Relaxed structures from a DFT study of Te on P's site at the Ga core of the Lomer edge dislocation in GaP (F-43m)

They can include metastable forms and reference structures, such as a clean host or a free molecule. Learned potentials proposed many of the starting structures, and made any amorphous part.

The defect in the dipole's cell (Ga280P279Te, charge -1), relaxed in r2SCAN:
560
Lattice="19.1433 -19.3605 -1.9294 19.1434 19.3605 1.9258 0 0 15.4207" pbc="T T T"
Ga 19.148 -17.299 -0.002
P 21.169 -15.917 -0.002
P 17.369 -15.842 -0.002
Ga 19.661 -11.757 0
Ga 23.487 -11.804 0.002
Ga 15.907 -11.667 -0.001
Ga 12.145 -11.51 -0.001
P 25.482 -10.458 0.002
P 21.598 -10.378 0
P 10.207 -10.253 -0.001
P 14.075 -10.258 -0.001
P 17.82 -10.329 -0.001
Ga 8.293 -6.414 0
Ga 12.122 -6.414 -0.001
Ga 15.879 -6.308 -0.001
Ga 19.612 -6.222 -0.001
Ga 23.472 -6.205 -0.002
Ga 27.393 -6.147 -0.001
Ga 31.309 -6.147 -0.002
P 10.207 -5.16 0
P 6.455 -5.024 0
P 13.959 -5.022 -0.001
P 17.672 -4.846 0
P 21.487 -4.829 -0.002
P 25.375 -4.777 -0.001
P 33.327 -4.776 -0.004
P 29.352 -4.702 -0.002
Ga 8.991 -1.193 -0.005
Ga 11.421 -1.189 -0.005
Ga 5.26 -0.831 0.017
Ga 15.156 -0.831 0.016
Ga 1.431 -0.719 0.002
Ga 18.985 -0.719 0
Ga 22.864 -0.67 -0.001
Ga 35.838 -0.668 -0.003
Ga 26.785 -0.584 -0.003
Ga 31.914 -0.584 -0.003
P 7.359 0.46 0.046
P 13.057 0.46 0.045
P 18.772 -18.645 1.926
Ga 21.388 -14.55 1.926
Ga 17.592 -14.492 1.926
P 23.4 -13.203 1.926
P 19.549 -13.121 1.926
P 15.834 -12.989 1.926
Ga 10.207 -8.965 1.927
Ga 14.069 -8.967 1.927
Ga 17.828 -8.991 1.927
Ga 21.61 -8.989 1.927
Ga 25.485 -9.027 1.93
P 8.273 -7.701 1.928
P 12.141 -7.701 1.927
P 15.948 -7.622 1.927
P 19.697 -7.589 1.927
P 23.54 -7.609 1.927
P 27.414 -7.581 1.927
Ga 10.208 -3.881 1.927
Ga 6.571 -3.717 1.927
Ga 13.842 -3.715 1.927
Ga 17.495 -3.494 1.932
Ga 21.314 -3.451 1.926
Ga 25.254 -3.371 1.926
Ga 33.448 -3.37 1.924
Ga 29.35 -3.251 1.921
P 8.449 -2.429 1.926
P 11.964 -2.425 1.926
P 4.893 -2.149 1.944
P 15.522 -2.149 1.943
P 19.307 -2.068 1.928
P 23.169 -2.035 1.927
P 35.534 -2.034 1.924
P 27.172 -1.927 1.925
P 31.529 -1.927 1.925
Ga 7.823 1.837 1.939
Ga 12.596 1.837 1.939
Ga 3.858 2.008 1.93
Ga 16.559 2.008 1.928
Ga 20.411 2.06 1.927
Ga 24.161 2.128 1.925
Ga 34.538 2.128 1.925
Ga 27.699 2.559 1.928
Ga 31 2.559 1.924
P 5.968 3.331 1.935
P 14.449 3.332 1.934
P 18.39 3.443 1.928
P 22.188 3.52 1.925
P 25.758 3.771 1.925
P 32.941 3.77 1.924
P 29.35 4.111 1.925
Ga 8.258 7.436 1.947
Ga 12.158 7.437 1.947
Ga 16.071 7.557 1.931
Ga 19.896 7.604 1.927
Ga 23.649 7.694 1.926
Ga 27.413 7.85 1.925
P 10.208 8.878 1.931
P 14.077 8.903 1.933
P 17.959 8.984 1.927
P 21.737 9.032 1.926
P 25.482 9.103 1.926
Ga 19.947 13.139 1.926
Ga 23.678 13.052 1.926
Ga 16.087 13.157 1.927
P 18.072 14.533 1.927
P 21.886 14.515 1.927
P 10.209 2.982 1.962
Ga 19.154 -17.298 3.853
P 21.175 -15.918 3.852
P 17.372 -15.842 3.854
Ga 19.663 -11.758 3.853
Ga 23.491 -11.805 3.852
Ga 15.908 -11.668 3.854
Ga 12.144 -11.511 3.854
P 25.488 -10.466 3.852
P 21.6 -10.38 3.853
P 10.207 -10.254 3.854
P 14.075 -10.259 3.854
P 17.82 -10.331 3.853
Ga 8.295 -6.413 3.855
Ga 12.12 -6.412 3.855
Ga 15.877 -6.307 3.854
Ga 19.61 -6.221 3.855
Ga 23.469 -6.202 3.853
Ga 27.393 -6.141 3.853
Ga 31.309 -6.141 3.852
P 10.207 -5.156 3.855
P 6.457 -5.023 3.855
P 13.956 -5.021 3.855
P 17.671 -4.846 3.858
P 21.484 -4.827 3.854
P 25.373 -4.774 3.854
P 33.329 -4.773 3.852
P 29.351 -4.691 3.852
Ga 8.994 -1.19 3.854
Ga 11.417 -1.184 3.854
Ga 5.306 -0.794 3.858
Ga 15.111 -0.793 3.857
Ga 1.446 -0.714 3.856
Ga 18.97 -0.714 3.854
Ga 22.858 -0.667 3.854
Ga 35.845 -0.666 3.851
Ga 26.779 -0.586 3.853
Ga 31.919 -0.585 3.853
P 7.418 0.51 3.859
P 13 0.51 3.858
P 3.506 0.665 3.858
P 16.91 0.666 3.856
P 20.788 0.715 3.855
P 24.656 0.81 3.853
P 34.045 0.809 3.853
P 28.232 1.285 3.854
P 30.466 1.285 3.851
Ga 10.208 4.458 3.88
Ga 6.145 4.721 3.861
Ga 14.271 4.721 3.86
Ga 18.171 4.81 3.855
Ga 21.965 4.869 3.853
Ga 25.659 5.089 3.853
Ga 33.041 5.089 3.852
Ga 29.35 5.354 3.852
P 8.245 5.968 3.858
P 12.171 5.968 3.858
P 16.159 6.158 3.856
P 20.009 6.24 3.853
P 23.722 6.372 3.853
P 27.419 6.57 3.853
P 31.281 6.57 3.852
Ga 10.208 10.327 3.859
Ga 14.073 10.333 3.86
Ga 17.948 10.372 3.855
Ga 21.729 10.369 3.854
Ga 25.489 10.394 3.853
P 23.609 11.738 3.853
P 12.145 11.779 3.857
P 16.018 11.753 3.856
P 19.86 11.772 3.855
Ga 18.245 15.91 3.854
Ga 22.063 15.866 3.859
P 20.252 17.293 3.856
P 18.772 -18.645 5.78
Ga 17.593 -14.491 5.781
Ga 21.388 -14.55 5.779
P 23.4 -13.203 5.779
P 19.549 -13.121 5.781
P 15.835 -12.989 5.781
Ga 10.207 -8.965 5.782
Ga 14.068 -8.967 5.781
Ga 17.827 -8.992 5.781
Ga 21.61 -8.991 5.78
Ga 25.485 -9.027 5.774
P 8.273 -7.702 5.782
P 12.141 -7.702 5.781
P 15.947 -7.622 5.781
P 19.698 -7.591 5.781
P 23.54 -7.609 5.779
P 27.414 -7.581 5.778
Ga 10.208 -3.877 5.782
Ga 6.572 -3.715 5.782
Ga 13.841 -3.712 5.782
Ga 17.484 -3.483 5.781
Ga 21.31 -3.45 5.781
Ga 25.252 -3.37 5.782
Ga 33.449 -3.369 5.779
Ga 29.35 -3.251 5.784
P 8.448 -2.426 5.782
P 11.964 -2.422 5.782
P 4.908 -2.133 5.782
P 15.507 -2.133 5.781
P 19.301 -2.065 5.781
P 23.165 -2.034 5.782
P 35.537 -2.033 5.779
P 27.17 -1.926 5.781
P 31.53 -1.926 5.781
Ga 7.85 1.834 5.782
Ga 12.568 1.835 5.781
Ga 3.872 2.015 5.783
Ga 16.544 2.015 5.781
Ga 20.405 2.062 5.781
Ga 24.159 2.128 5.78
Ga 34.54 2.128 5.78
Ga 27.698 2.559 5.781
Ga 31 2.559 5.777
P 10.209 2.977 5.782
P 5.983 3.33 5.782
P 14.433 3.331 5.781
P 18.384 3.443 5.782
P 22.185 3.52 5.781
P 25.757 3.771 5.781
P 32.942 3.77 5.779
P 29.35 4.111 5.78
Ga 8.267 7.419 5.782
Ga 12.149 7.42 5.782
Ga 16.068 7.555 5.782
Ga 19.894 7.604 5.78
Ga 23.649 7.693 5.781
Ga 27.413 7.849 5.78
P 10.208 8.873 5.782
P 14.071 8.895 5.782
P 17.957 8.982 5.78
P 21.737 9.031 5.781
P 25.482 9.102 5.78
Ga 19.948 13.14 5.783
Ga 23.68 13.053 5.781
Ga 16.089 13.16 5.782
P 18.075 14.535 5.782
P 21.887 14.514 5.785
Ga 19.148 -17.299 7.707
P 21.169 -15.917 7.706
P 17.369 -15.842 7.708
Ga 19.661 -11.757 7.708
Ga 23.487 -11.804 7.703
Ga 15.907 -11.667 7.708
Ga 12.144 -11.511 7.709
P 25.482 -10.458 7.702
P 21.598 -10.379 7.708
P 10.207 -10.254 7.709
P 14.075 -10.258 7.709
P 17.82 -10.33 7.708
Ga 8.294 -6.414 7.709
Ga 12.121 -6.413 7.708
Ga 15.877 -6.307 7.709
Ga 19.611 -6.222 7.707
Ga 23.472 -6.205 7.707
Ga 27.393 -6.147 7.707
Ga 31.309 -6.148 7.706
P 10.207 -5.158 7.708
P 6.457 -5.023 7.709
P 13.957 -5.021 7.708
P 17.671 -4.847 7.704
P 21.486 -4.829 7.707
P 25.374 -4.777 7.708
P 33.328 -4.776 7.706
P 29.352 -4.702 7.708
Ga 8.994 -1.189 7.71
Ga 11.417 -1.184 7.71
Ga 5.306 -0.794 7.707
Ga 15.111 -0.794 7.706
Ga 1.446 -0.714 7.71
Ga 18.97 -0.714 7.708
Ga 22.858 -0.668 7.709
Ga 35.845 -0.666 7.706
Ga 26.783 -0.584 7.707
Ga 31.916 -0.583 7.707
P 7.418 0.51 7.705
P 12.999 0.51 7.705
P 3.506 0.665 7.708
P 16.91 0.665 7.706
P 20.788 0.715 7.709
P 24.658 0.808 7.708
P 34.044 0.807 7.707
P 28.232 1.288 7.709
P 30.467 1.288 7.706
Ga 10.208 4.457 7.684
Ga 6.145 4.721 7.703
Ga 14.271 4.721 7.702
Ga 18.17 4.81 7.708
Ga 21.963 4.871 7.708
Ga 25.658 5.089 7.708
Ga 33.041 5.089 7.707
Ga 29.35 5.354 7.708
P 8.245 5.967 7.706
P 12.17 5.968 7.705
P 16.158 6.158 7.708
P 20.007 6.242 7.708
P 23.722 6.372 7.708
P 27.419 6.57 7.708
P 31.281 6.57 7.707
Ga 10.208 10.326 7.705
Ga 14.073 10.333 7.704
Ga 17.947 10.37 7.707
Ga 21.73 10.369 7.708
Ga 25.489 10.393 7.708
P 23.61 11.738 7.708
P 12.145 11.779 7.707
P 16.018 11.752 7.707
P 19.859 11.77 7.708
Ga 18.249 15.911 7.71
Ga 22.075 15.877 7.708
P 20.258 17.296 7.709
P 18.761 -18.647 9.634
Ga 21.38 -14.551 9.632
Ga 17.588 -14.492 9.636
P 23.394 -13.199 9.633
P 19.545 -13.119 9.635
P 15.833 -12.988 9.636
Ga 10.207 -8.965 9.637
Ga 14.069 -8.967 9.636
Ga 17.828 -8.992 9.636
Ga 21.611 -8.991 9.636
Ga 25.488 -9.031 9.634
P 8.273 -7.702 9.637
P 12.141 -7.701 9.636
P 15.948 -7.622 9.636
P 19.698 -7.59 9.635
P 23.542 -7.612 9.636
P 27.414 -7.583 9.635
Ga 10.208 -3.881 9.636
Ga 6.571 -3.717 9.637
Ga 13.842 -3.715 9.637
Ga 17.496 -3.494 9.63
Ga 21.314 -3.452 9.634
Ga 25.254 -3.372 9.635
Ga 33.447 -3.371 9.633
Ga 29.35 -3.252 9.631
P 8.449 -2.428 9.637
P 11.964 -2.425 9.637
P 4.893 -2.15 9.621
P 15.522 -2.149 9.62
P 19.307 -2.068 9.633
P 23.169 -2.035 9.636
P 35.533 -2.034 9.633
P 27.172 -1.927 9.634
P 31.529 -1.927 9.634
Ga 7.822 1.837 9.625
Ga 12.596 1.837 9.625
Ga 3.858 2.008 9.636
Ga 16.558 2.008 9.633
Ga 20.411 2.06 9.636
Ga 24.161 2.128 9.636
Ga 34.538 2.128 9.635
Ga 27.699 2.559 9.638
Ga 31 2.559 9.634
P 10.209 2.982 9.602
P 5.967 3.331 9.63
P 14.449 3.332 9.628
P 18.39 3.443 9.636
P 22.188 3.52 9.635
P 25.758 3.771 9.636
P 32.941 3.771 9.634
P 29.35 4.111 9.636
Ga 8.258 7.436 9.617
Ga 12.158 7.437 9.617
Ga 16.071 7.557 9.632
Ga 19.896 7.604 9.635
Ga 23.65 7.694 9.635
Ga 27.413 7.85 9.635
P 10.208 8.878 9.633
P 14.077 8.903 9.632
P 17.959 8.983 9.635
P 21.738 9.031 9.635
P 25.483 9.103 9.635
Ga 19.947 13.139 9.634
Ga 23.68 13.053 9.635
Ga 16.087 13.157 9.636
P 18.073 14.533 9.636
P 21.887 14.514 9.631
Ga 10.208 4.583 11.38
Ga 5.26 -0.83 11.547
Ga 15.156 -0.83 11.546
P 7.359 0.459 11.518
P 13.057 0.459 11.518
Ga 6.128 4.716 11.546
Ga 14.288 4.716 11.545
P 8.224 5.991 11.549
P 12.192 5.991 11.549
Ga 19.129 -17.302 11.563
P 21.137 -15.912 11.563
P 17.357 -15.84 11.565
Ga 19.662 -11.758 11.564
Ga 23.49 -11.806 11.563
Ga 15.908 -11.667 11.564
Ga 12.144 -11.51 11.565
P 25.489 -10.468 11.562
P 21.6 -10.38 11.564
P 10.207 -10.253 11.565
P 14.075 -10.258 11.564
P 17.821 -10.33 11.564
Ga 8.294 -6.414 11.565
Ga 12.121 -6.413 11.564
Ga 15.88 -6.308 11.564
Ga 19.611 -6.222 11.563
Ga 23.472 -6.205 11.563
Ga 27.394 -6.143 11.563
Ga 31.308 -6.143 11.562
P 10.207 -5.158 11.564
P 6.455 -5.024 11.564
P 13.959 -5.023 11.564
P 17.672 -4.846 11.562
P 21.486 -4.829 11.563
P 25.374 -4.776 11.564
P 33.327 -4.775 11.561
P 29.351 -4.693 11.563
Ga 8.991 -1.195 11.569
Ga 11.421 -1.191 11.569
Ga 1.431 -0.719 11.564
Ga 18.985 -0.719 11.562
Ga 22.864 -0.669 11.564
Ga 35.838 -0.668 11.561
Ga 26.782 -0.587 11.562
Ga 31.916 -0.586 11.563
P 3.486 0.658 11.561
P 16.93 0.659 11.559
P 20.799 0.713 11.563
P 24.661 0.809 11.562
P 34.04 0.808 11.562
P 28.233 1.285 11.564
P 30.466 1.285 11.561
Ga 18.178 4.809 11.562
Ga 21.969 4.869 11.563
Ga 25.66 5.089 11.563
Ga 33.04 5.089 11.562
Ga 29.35 5.355 11.563
P 16.165 6.162 11.562
P 20.012 6.242 11.562
P 23.724 6.373 11.563
P 27.42 6.571 11.563
P 31.281 6.571 11.563
Ga 10.208 10.327 11.56
Ga 14.071 10.329 11.565
Ga 17.947 10.371 11.563
Ga 21.729 10.369 11.563
Ga 25.489 10.394 11.563
P 23.609 11.738 11.563
P 12.145 11.777 11.565
P 16.016 11.75 11.564
P 19.859 11.771 11.563
Ga 18.245 15.909 11.563
Ga 22.063 15.866 11.558
P 20.252 17.293 11.561
P 18.761 -18.646 13.492
Ga 21.38 -14.551 13.493
Ga 17.589 -14.491 13.492
P 23.394 -13.199 13.493
P 19.546 -13.118 13.493
P 15.833 -12.988 13.492
Ga 10.207 -8.965 13.492
Ga 14.069 -8.967 13.492
Ga 17.829 -8.992 13.492
Ga 21.611 -8.991 13.492
Ga 25.488 -9.031 13.491
P 8.273 -7.702 13.492
P 12.142 -7.702 13.492
P 15.949 -7.622 13.492
P 19.699 -7.59 13.491
P 23.542 -7.612 13.49
P 27.414 -7.582 13.49
Ga 10.208 -3.883 13.493
Ga 6.566 -3.719 13.492
Ga 13.847 -3.717 13.492
Ga 17.495 -3.493 13.491
Ga 21.315 -3.453 13.491
Ga 25.254 -3.372 13.492
Ga 33.447 -3.371 13.49
Ga 29.35 -3.252 13.494
P 8.447 -2.432 13.492
P 11.967 -2.43 13.493
P 4.893 -2.146 13.493
P 15.522 -2.146 13.492
P 19.309 -2.069 13.491
P 23.17 -2.036 13.492
P 35.532 -2.034 13.489
P 27.172 -1.927 13.491
P 31.528 -1.927 13.491
Ga 7.506 1.682 13.492
Ga 12.91 1.683 13.492
Ga 3.803 2.002 13.493
Ga 16.613 2.002 13.491
Ga 20.429 2.058 13.492
Ga 24.168 2.127 13.49
Ga 34.531 2.127 13.49
Ga 27.701 2.56 13.491
Ga 30.998 2.559 13.488
Te 10.208 2.873 13.492
P 5.884 3.356 13.493
P 14.532 3.357 13.492
P 18.422 3.449 13.492
P 22.2 3.522 13.492
P 25.762 3.772 13.491
P 32.937 3.771 13.49
P 29.349 4.112 13.49
Ga 8.273 7.429 13.492
Ga 12.143 7.429 13.492
Ga 16.069 7.554 13.492
Ga 19.895 7.604 13.491
Ga 23.649 7.693 13.491
Ga 27.413 7.85 13.491
P 10.208 8.88 13.492
P 14.07 8.893 13.493
P 17.957 8.982 13.491
P 21.736 9.031 13.491
P 25.482 9.102 13.491
Ga 19.947 13.139 13.491
Ga 23.678 13.052 13.491
Ga 16.087 13.157 13.492
P 18.072 14.533 13.491
P 21.886 14.515 13.489
P 3.486 0.658 15.426
P 16.93 0.658 15.423
P 20.799 0.713 15.421
P 24.663 0.807 15.419
P 34.039 0.806 15.419
P 28.233 1.288 15.42
P 30.467 1.288 15.416
Ga 6.128 4.715 15.44
Ga 14.288 4.716 15.439
Ga 18.178 4.809 15.423
Ga 21.966 4.871 15.419
Ga 25.659 5.089 15.419
Ga 33.04 5.089 15.418
Ga 29.35 5.354 15.418
P 8.224 5.991 15.436
P 12.192 5.992 15.435
P 16.164 6.162 15.423
P 20.011 6.244 15.42
P 23.723 6.373 15.419
P 27.42 6.571 15.418
P 31.28 6.571 15.418
Ga 10.208 10.327 15.425
Ga 14.071 10.329 15.421
Ga 17.947 10.37 15.419
Ga 21.729 10.369 15.419
Ga 25.488 10.394 15.418
P 16.016 11.75 15.419
P 23.608 11.738 15.418
P 12.145 11.778 15.42
P 19.859 11.771 15.419
Ga 18.244 15.909 15.419
Ga 22.064 15.867 15.419
P 20.251 17.292 15.419
Ga 10.208 4.583 15.604
